At the DFT (PBE) level, V<sub>2</sub>PtP<sub>2</sub>Br<sub>2</sub> in #12 (+2% strain along [100], no Poisson relaxation) shows a density of states within about 0.2 eV of the Fermi level of 0.512 states/eV per atom, an energy relative to the unstrained cell of 3.936 meV/atom and a uniaxial stress, positive in tension of 3.458 GPa.
According to PBE+D3(BJ), NbNiS<sub>4</sub> in #187 (biaxially strained by +1.2% in the (0001) plane) has a density of states within about 0.2 eV of the Fermi level of 0.532 states/eV per atom, an energy relative to the unstrained cell of 2.970 meV/atom and a mean in-plane stress, positive in tension of 2.449 GPa.
At the GFN1-xTB (tight binding) level, Si4CGe3 in Amm2 shows a density of states within about 0.2 eV of the Fermi level of 0.155 states/eV per atom.
According to DFT (PBEsol), RuNi3Si4 in Pm has a density of states within about 0.2 eV of the Fermi level of 0.217 states/eV per atom.
At the LAK level, ordered Ba<sub>0.5</sub>Sr<sub>0.5</sub>RuO<sub>3</sub> in #123 shows a density of states within about 0.2 eV of the Fermi level of 0.260 states/eV per atom, a spin polarisation near the Fermi level of -66.08 % and a largest spin moment on one atom of 1.441 μB.
At the PBE+D3(BJ) level, Bi<sub>2</sub>Te in #129 (at p = 0.5 GPa) shows a density of states within about 0.2 eV of the Fermi level of 0.588 states/eV per atom.
According to DFT (PBE), titanium monosilicide in #65 has a density of states within about 0.2 eV of the Fermi level of 0.569 states/eV per atom.
According to DFT (r2SCAN), ordered Ru<sub>2</sub>Ge<sub>0.5</sub>Si<sub>0.5</sub> in #187 (with the lattice vectors of Ni<sub>4</sub>GeSi) has a density of states within about 0.2 eV of the Fermi level of 1.000 states/eV per atom.
According to DFT-LDA, NiCoSi<sub>2</sub> in #31 has a density of states within about 0.2 eV of the Fermi level of 0.328 states/eV per atom.
According to DFT (PBE), ordered Mg<sub>0.5</sub>Cd<sub>0.5</sub>CuO<sub>2</sub> in #6 has a density of states within about 0.2 eV of the Fermi level of 0.520 states/eV per atom, a spin polarisation near the Fermi level of -68.24 % and a largest spin moment on one atom of 0.617 μB.
At the DFT-LDA level, Nb$_2$V$_2$GeSi in P4mm, tetragonal shows a density of states within about 0.2 eV of the Fermi level of 0.521 states/eV per atom.
According to PW91, AlRuTi<sub>5</sub>C<sub>3</sub> in #160 has a density of states within about 0.2 eV of the Fermi level of 0.429 states/eV per atom.